{"formula": "Au2 Pd6 Re1", "sg": "C2/m", "case": "-0.5% (010) biaxial strain", "xc": "r2SCAN", "reflectance R at λ = 589 nm [%]": 69.04, "index of refraction at 589 nm": 2.884, "extinction coefficient at 589 nm": 4.709, "index of refraction at 193 nm": 1.097, "extinction coefficient at 193 nm": 1.715}
{"formula": "FeMgSe", "sg": "P-3m1", "xc": "SOGGA", "reflectance R at λ = 589 nm [%]": 31.89, "index of refraction at 589 nm": 2.044, "extinction coefficient at 589 nm": 1.655, "index of refraction at 193 nm": 1.931, "extinction coefficient at 193 nm": 2.051}
{"formula": "Nb3 Ta5", "sg": "P4/mmm", "xc": "r2SCAN+rVV10", "remark": "doubtful", "reflectance R at λ = 589 nm [%]": 42.73, "extinction coefficient at 589 nm": 2.268}
{"formula": "Bi2 Ni1 O6", "sg": "Pnnm", "xc": "PBEsol", "reflectance R at λ = 589 nm [%]": 28.51, "index of refraction at 589 nm": 2.668, "extinction coefficient at 589 nm": 1.214, "index of refraction at 193 nm": 1.759, "extinction coefficient at 193 nm": 1.115}
{"formula": "Mg4Pt2GaGe", "sg": "P-6m2", "xc": "LAK", "reflectance R at λ = 589 nm [%]": 51.71, "index of refraction at 589 nm": 3.010, "extinction coefficient at 589 nm": 2.976, "index of refraction at 193 nm": 1.318, "extinction coefficient at 193 nm": 1.784}
{"formula": "atokite (Pd3Sn)", "xc": "AK13", "reflectance R at λ = 589 nm [%]": 67.60, "index of refraction at 589 nm": 2.796, "extinction coefficient at 589 nm": 4.484, "index of refraction at 193 nm": 1.349, "extinction coefficient at 193 nm": 1.623}
{"formula": "F6 Hg1 Pt1", "sg": "R-3", "xc": "PBEsol", "remark": "doubtful", "reflectance R at λ = 589 nm [%]": 14.44, "index of refraction at 589 nm": 2.222, "extinction coefficient at 589 nm": 0.084, "index of refraction at 193 nm": 1.529, "extinction coefficient at 193 nm": 1.339}
{"formula": "Zr6GaSi", "sg": "P-6m2", "case": "on the lattice of Ti6GaSi", "xc": "r2SCAN", "reflectance R at λ = 589 nm [%]": 60.45, "index of refraction at 589 nm": 3.279, "extinction coefficient at 589 nm": 3.854, "index of refraction at 193 nm": 1.470, "extinction coefficient at 193 nm": 2.390}
{"formula": "As3 Ga1 In5 Sb3", "sg": "Pmm2", "case": "-0.75% (100) biaxial strain", "xc": "mBEEF", "reflectance R at λ = 589 nm [%]": 39.24, "index of refraction at 589 nm": 3.915, "index of refraction at 193 nm": 0.943, "extinction coefficient at 193 nm": 2.216}
{"formula": "Ge2 Hf1 Nb1", "sg": "P-6m2", "case": "at p = 5 GPa", "xc": "v2-sregTM", "reflectance R at λ = 589 nm [%]": 43.38, "index of refraction at 589 nm": 3.276, "extinction coefficient at 589 nm": 2.205, "index of refraction at 193 nm": 1.762, "extinction coefficient at 193 nm": 1.973}
{"formula": "molybdenum trichloride", "sg": "Pm-3m", "case": "at p = 1.5 GPa", "xc": "MS-PBEl", "reflectance R at λ = 589 nm [%]": 13.18, "index of refraction at 589 nm": 0.510, "extinction coefficient at 589 nm": 0.265, "index of refraction at 193 nm": 1.522}
{"formula": "Au4ZrS4", "sg": "I-42m", "xc": "PBEsol", "reflectance R at λ = 589 nm [%]": 36.29, "index of refraction at 589 nm": 3.868, "extinction coefficient at 589 nm": 0.768, "index of refraction at 193 nm": 2.030, "extinction coefficient at 193 nm": 1.452}
{"formula": "Au1 Co4 Sn5", "sg": "P4/mmm", "case": "fixed Co4AuGa5 cell", "xc": "r2SCAN", "reflectance R at λ = 589 nm [%]": 54.48, "index of refraction at 589 nm": 2.417, "extinction coefficient at 589 nm": 3.093, "index of refraction at 193 nm": 2.439, "extinction coefficient at 193 nm": 2.313}
{"formula": "P1 Sb1 Ti2", "sg": "P6_3/mmc", "case": "+2% uniaxial deformation along [11-20], cell otherwise fixed", "xc": "PBEsol", "reflectance R at λ = 589 nm [%]": 41.25, "index of refraction at 589 nm": 3.247, "extinction coefficient at 589 nm": 2.018, "index of refraction at 193 nm": 1.482, "extinction coefficient at 193 nm": 2.477}
{"formula": "Pd12AuPb3", "sg": "P4/mmm", "xc": "r2SCAN+rVV10", "reflectance R at λ = 589 nm [%]": 63.89, "index of refraction at 589 nm": 3.048, "extinction coefficient at 589 nm": 4.168, "index of refraction at 193 nm": 1.209, "extinction coefficient at 193 nm": 1.676}
{"formula": "Fe1 Hf2 V3", "sg": "R-3m", "xc": "r2SCAN", "reflectance R at λ = 589 nm [%]": 66.14, "index of refraction at 193 nm": 1.344}